{"formula": "Ge(100)-(2×1), with one OH and one H on each dimer, and every OH on the same side of the row", "case": "reaction O-H* + SiH3(NiPr2) → O-SiH3* + HNiPr2 (first ligand exchange), 1.28 nm² cell", "xc": "ωB97M-V//r²SCAN+rVV10 with a CCSD(T) cluster correction", "remark": "r2SCAN+rVV10 missed its lab check on barriers; a higher saddle may lie on the way; includes a rearrangement after desorption", "overall barrier (largest rise from any state to a later one, desorption included) [eV]": 0.59}
{"formula": "B–O bond scission in B(OH)2-OB(OH)2, a molecular model of B2O3, via acidic hydrolysis with H3O⁺ in water", "case": "3 further explicit waters, etchant at 1 mol/L, associative path", "xc": "r²SCAN-D4/SMD//B3LYP-D4", "remark": "this method missed its lab check; probably too high, as the hydronium must stay beside the bond", "Gibbs energy of the reactant complex relative to the separated reactants (25 °C) [kJ/mol]": 23.0, "Gibbs energy of the first transition state relative to the separated reactants (B-O forms, 25 °C) [kJ/mol]": 58.4, "Gibbs energy of the first intermediate relative to the separated reactants (adduct, 25 °C) [kJ/mol]": 49.1, "Gibbs energy of the second transition state relative to the separated reactants (H transfer, 25 °C) [kJ/mol]": 52.0, "Gibbs energy of the second intermediate relative to the separated reactants (adduct, 25 °C) [kJ/mol]": 54.3, "Gibbs energy of the third transition state relative to the separated reactants (B-O breaks and H transfer, 25 °C) [kJ/mol]": 58.1}
{"formula": "low quartz (silica)", "case": "interstitial F complexed with interstitial H, charge 0, C1 symmetry", "xc": "PBEsol at r²SCAN's lattice", "bond length H-O (at the defect, 72-site cell, one k-point) [Å]": 0.991, "distance H···O (to the nearest acceptor that the defect's H faces, 72-site cell, one k-point) [Å]": 1.96, "bond length F-Si (at the defect, 72-site cell, one k-point) [Å]": 1.638}
{"formula": "gas-phase ion-pair formation e⁻ + ZrF3(NMe2) → ZrF2(NMe2)⁺ + F⁻ + e⁻", "xc": "r²SCAN-D4//ωB97X-D3(BJ)", "remark": "not checked against measurements", "thermochemical threshold energy at 0 K [eV]": 9.99}